DFT results

With r²SCAN+D3(BJ), we obtain for Ti4O4TeS3 (I4mm, no. 107) an onset energy of strong light absorption (abs. coeff. 10/μm) of 1.248 eV, a R at 589 nm of 40.64 %, a refractive index n (λ = 589 nm) of 3.925, an extinction coefficient k at 589 nm of 1.481, a refractive index n (λ = 193 nm) of 1.298 and an extinction coefficient k at 193 nm of 1.435.

With r2SCAN meta-GGA, we obtain for KFeF6 (R-3, no. 148) (at the lattice parameters of KOsF6) an onset energy of strong light absorption (abs. coeff. 10/μm) of 2.649 eV, a R at 589 nm of 14.69 %, a refractive index n (λ = 589 nm) of 2.242, an extinction coefficient k at 589 nm of 0.045, a refractive index n (λ = 193 nm) of 1.912 and an extinction coefficient k at 193 nm of 1.016.

With evGW0@r²SCAN, we obtain for AuCuBi2O2S2 (P-4m2, no. 115) an onset energy of strong light absorption (abs. coeff. 10/μm) of 1.874 eV, a R at 589 nm of 34.85 %, a refractive index n (λ = 589 nm) of 3.735, an extinction coefficient k at 589 nm of 0.714, a refractive index n (λ = 193 nm) of 2.290 and an extinction coefficient k at 193 nm of 2.151.

With r2SCAN meta-GGA, we obtain for Ta2MoO8 (Cmm2, no. 35) an onset energy of strong light absorption (abs. coeff. 10/μm) of 2.892 eV, an extinction coefficient k at 589 nm of 0.006 and a refractive index n (λ = 193 nm) of 1.882.

Calculations on barite-type barium chromate(VI) with DFT (PBEsol) yield an onset energy of strong light absorption (abs. coeff. 10/μm) of 2.922 eV, a R at 589 nm of 18.26 %, a refractive index n (λ = 589 nm) of 2.493, an extinction coefficient k at 589 nm of 0.000 and a refractive index n (λ = 193 nm) of 2.195. Experiment gives it a refractive index of 1.96 (hashemite, at 589 nm, orthorhombic).

With r2SCAN meta-GGA, we obtain for MgGa2Te4 (P-42m, no. 111) an onset energy of strong light absorption (abs. coeff. 10/μm) of 2.224 eV, a R at 589 nm of 28.66 %, a refractive index n (λ = 589 nm) of 3.250, an extinction coefficient k at 589 nm of 0.398, a refractive index n (λ = 193 nm) of 1.567 and an extinction coefficient k at 193 nm of 2.437.

With DFT (PBEsol), we obtain for BaAl2TiO6 (R-3, no. 148) (at the lattice parameters of BaAl2HfO6) an onset energy of strong light absorption (abs. coeff. 10/μm) of 3.317 eV, a R at 589 nm of 13.00 %, a refractive index n (λ = 589 nm) of 2.128, an extinction coefficient k at 589 nm of 0.000, a refractive index n (λ = 193 nm) of 2.106 and an extinction coefficient k at 193 nm of 0.922.

Calculations on CaPb4S5 (I4/m, no. 87) with TM yield an onset energy of strong light absorption (abs. coeff. 10/μm) of 1.918 eV, a R at 589 nm of 39.53 %, a refractive index n (λ = 589 nm) of 4.265, an extinction coefficient k at 589 nm of 0.704, a refractive index n (λ = 193 nm) of 1.200 and an extinction coefficient k at 193 nm of 2.049.

Calculations on Ba3Mg2Cu2As4 (P-3m1, no. 164) with DFT (PBEsol) yield an onset energy of strong light absorption (abs. coeff. 10/μm) of 1.463 eV, a R at 589 nm of 42.39 %, a refractive index n (λ = 589 nm) of 3.579, an extinction coefficient k at 589 nm of 1.970, a refractive index n (λ = 193 nm) of 1.179 and an extinction coefficient k at 193 nm of 1.968.

With r2SCAN meta-GGA, we obtain for Cu2CoI4 (Fmm2, no. 42) ((001) in-plane biaxial strain of +1.5%) an onset energy of strong light absorption (abs. coeff. 10/μm) of 1.295 eV, a R at 589 nm of 14.96 %, a refractive index n (λ = 589 nm) of 2.082, an extinction coefficient k at 589 nm of 0.542, a refractive index n (λ = 193 nm) of 2.540 and an extinction coefficient k at 193 nm of 1.113.

With HSE06+D3(BJ), we obtain for cinnabar-type HgSe (P3221) (+1.2% shear strain between [11-20] and [1-100]) an onset energy of strong light absorption (abs. coeff. 10/μm) of 2.662 eV, a R at 589 nm of 31.43 %, a refractive index n (λ = 589 nm) of 3.546, an extinction coefficient k at 589 nm of 0.133, a refractive index n (λ = 193 nm) of 1.230 and an extinction coefficient k at 193 nm of 2.066. Experimentally, unstrained HgSe (F-43m) has a refractive index of 3.46 (at 589 nm).

With evGW@r²SCAN, we obtain for SbGaCl6 (C2, no. 5) an onset energy of strong light absorption (abs. coeff. 10/μm) of 5.666 eV, a R at 589 nm of 10.02 %, a refractive index n (λ = 589 nm) of 1.926, an extinction coefficient k at 589 nm of 0.000, a refractive index n (λ = 193 nm) of 2.913 and an extinction coefficient k at 193 nm of 0.327.